Simulation summary

CsCl2 (I4/mmm), K substituting for Cs, 1 in 10
functional: hybrid DFT (HSE06)
calculated widest gap near the Fermi level: 4.102 eV
calculated gap between filled and empty levels: 4.102 eV

Al5NiCo2 (I4mm, #107)
functional: DFT-PBEsol
volume: 12.4 Å³ per atom

Hg3Y (P63/mmc, #194), (0001) face, film thickness 9.7 Å
functional: DFT (r2SCAN)
surface energy: 0.78 J/m²

CuNi2Ru (P-6m2, #187)
functional: r2SCAN+rVV10
density of states within about 0.4 eV of the Fermi level: 1.118 states/eV per atom

CdZnS2 (Pmc21), (010) surface, 13.8 Å film
functional: Stillinger-Weber (force field)
surface energy: 0.84 J/m²

Al3As2Sb (Pmn21), (100) surface, 12.4 Å film
functional: sX-LDA
calculated band gap: 1.31 eV

HfAu (P4/nmm, #129), (001) face, film thickness 18.8 Å
functional: DFT-PBEsol
density of states within about 0.2 eV of the Fermi level: 0.588 states/eV per atom

Ba2CPNBr2 (Cm, #8)
functional: DFT (LDA)
hole mass (harmonic mean over directions): 1.841 m_e

V2MoO6 (P42/mnm), (100) surface, 9.3 Å film
functional: DFT (r2SCAN)
density of states within about 0.2 eV of the Fermi level: 0.284 states/eV per atom
spin polarisation near the Fermi level: 86.06 %
largest spin moment on one atom: 1.413 μB

Al3Ga4As7 (P1, #1), neutral As self-interstitial (As_i), relative to the pure elements, supercell of 42 atoms
functional: DFT (LDA)
remark: doubtful: it includes the strain energy of another functional's geometry
formation energy: 3.01 eV

PtNiSb4 (P2/m), (110) surface, 9.5 Å film
functional: WC
work function: 4.60 eV

IrFe2Zr3 (P4/mmm, #123), (110) face, film thickness 9.0 Å
functional: hybrid DFT (HSE06)
calculated band gap: 0.00 eV

Sn2TeS6 (P-31m, #162)
functional: HSE12s
calculated band gap: 1.42 eV

Co3Ta (P63/mmc, #194), (0001) face, film thickness 10.3 Å
functional: hybrid DFT (HSE06)
remark: doubtful: it includes the strain energy of another functional's geometry
surface energy: 0.51 J/m²

Al3Pd2RhHf3 (P-62m, #189), (10-10) face, film thickness 6.2 Å
functional: r2SCAN+D3(BJ)-ATM
work function: 3.80 eV

Rh4ZrLa2Sb3 (P-4m2, #115), neutral Zr antisite on the Rh site (ZrRh) (site 3 of 3), relative to the pure elements, supercell of 30 atoms
functional: DFT (r2SCAN)
formation energy: 3.38 eV